Computed values

At the HSE06 with spin–orbit coupling level, LiSrBi (#62) shows a undoped Seebeck coefficient (a, 300 K) of 713 μV/K, a undoped Seebeck coefficient (a, 600 K) of 334 μV/K, a undoped Seebeck coefficient (a, 900 K) of 216 μV/K, a undoped Seebeck coefficient (b, 300 K) of -473 μV/K, a undoped Seebeck coefficient (b, 600 K) of -201 μV/K and a undoped Seebeck coefficient (b, 900 K) of -122 μV/K. According to r2SCAN with spin–orbit coupling, Hf2Co3Cu4 (Fmmm) has a magnetic anisotropy constant of 0.53 MJ/m³, a magnetic anisotropy energy of 0.13 meV per magnetic atom, a magnetic anisotropy field of 3.8 T, a magnetic hardness parameter of 2.34 and a bound on the energy product of 24 kJ/m³. According to DD-RSH-CAM, a Si atom occupying a B lattice site in Sr3SbBO3 (#194) has a transition level above valence band (+1/0) of 1.55 eV, a transition level below conduction band (+1/0) of 1.96 eV, a transition level above valence band (0/-1) of 2.13 eV and a transition level below conduction band (0/-1) of 1.38 eV. According to r2SCAN with spin–orbit coupling, CrMn3 (#123) has a magnetic anisotropy constant of -0.13 MJ/m³ and a magnetic anisotropy energy of -0.012 meV per magnetic atom. According to r2SCAN, CaPt6CuB2 (#191) has a quadrupole coupling size (B) of 0.174 MHz and a highest NQR line (B) of 0.087 MHz. According to r2SCAN, Rb2BiF6 (P21/c) has a net magnetic moment of 0.0 μB per atom. At the r2SCAN with HSE06 band edges level, a Nb atom occupying a Ti lattice site in ScTiSbO6 (#163) (in the growth that favours it most) shows a formation energy with Fermi level in mid gap of -0.06 eV. According to r2SCAN, La8Y2In (#12) has a field gradient Vzz (Y) of 3.38 ×10²¹ V/m², a field gradient's asymmetry (Y) of 0.65, a field gradient Vzz (In) of 1.39 ×10²¹ V/m², a field gradient's asymmetry (In) of 0.33, a quadrupole coupling size (In) of 25.9 MHz and a highest NQR line (In) of 4.27 MHz. At the r2SCAN with spin–orbit coupling level, Cd2Fe3O8 (C2) shows a magnetic anisotropy constant of 1.20 MJ/m³ and a magnetic anisotropy energy of 0.38 meV per magnetic atom. At the r2SCAN level, the Ti2AlC/In2AsP(001) contact shows an interface energy of -0.25 J/m². According to r2SCAN with HSE06 band edges, a C atom occupying an O lattice site in Ba3SiO5 (#140) (site 16l at 0.13 0.63 0.34, in the growth that favours it most) has a formation energy with Fermi level at valence band top (charge +1) of 1.82 eV. According to r2SCAN+rVV10, Rb2Hg2Te2Se (#12) has a field gradient Vzz (Hg) of 19.1 ×10²¹ V/m² and a field gradient's asymmetry (Hg) of 0.09.